Simulation summary

## orthorhombic AgCl2K5O2 [Cmmm], neutral potassium vacancy (14-fold site), 30-atom cell, from the pure elements
DFT-r2SCAN results
formation energy: 2.2 eV

## tetragonal Mn3TaTi2 [P4/mmm], (110) facet, 6.3 Å film
DFT-PBEsol results
work function: 4.7 eV

## tetragonal AlIrSc2 [P4/mmm], (110) facet, 7.0 Å film
DFT-PBEsol results
D(E) averaged from about 0.2 eV below to about 0.2 eV above E_F: 0.665 states/eV per atom

## monoclinic Ba2Pt3 [C2/c], neutral native platinum interstitial, 30-atom cell, Ba-rich
BEEF-vdW results
remark: doubtful: it includes the strain energy of another functional's geometry
formation energy: 2.9 eV

## L21 AlCu2Ti, vanadium substitutional on titanium, 25% V
SCAN results
D(E) averaged from about 0.4 eV below to about 0.4 eV above E_F: 0.419 states/eV per atom
DOS spin polarization near E_F: 23.03 %
largest local spin magnetic moment μ_spin: 2.083 μB

## Cd2OSe [Cmc21], (100) surface, 7.5 Å film
DFT-r2SCAN results
mean nearest-neighbour (NN) spacing: 2.245 angstrom
separation of the film's two opposite outermost atomic planes: 7.492 angstrom
shortest interatomic distance: 2.031 angstrom

## monoclinic BeMg2SeTe2 [Cm]
r²SCAN+D4 results
harmonic average of the effective mass of holes over crystal directions: 0.506 m0

## monoclinic Pb2SrTe3 [C2/m]
DFT-HSE06 results
lattice parameter along the a axis: 8.063 angstrom
b: 4.656 angstrom
lattice parameter c: 11.43 angstrom
volumetric mass density: 6.848 g/cm^3
mean nearest-neighbour (NN) spacing: 3.285 angstrom
average bond length from Te to its 6 closest atoms: 3.295 angstrom

## hexagonal C2InSbV4 [P-6m2], (11-20) facet, 4.6 Å film
DFT-r2SCAN results
work function: 4.3 eV

## tetragonal Al3Co2Zn [P4/mmm]
DFT-HSE06 results
net magnetization: 0.2 μB per atom

## cubic AuCuHfIn [F-43m]
r²SCAN+SOC results
remark: doubtful: it includes the strain energy of another functional's geometry
ΔE_f: -0.3 eV per atom

## AgAlS2 [P3m1], Ca substituting for Ag, 25% Ca
DFT-r2SCAN results
lattice parameter along the a axis: 3.541 angstrom
lattice parameter c: 7.009 angstrom
mean dopant–neighbour distance over the 4 closest atoms: 2.728 angstrom
ΔV/V (per-atom volumes): 4.039 %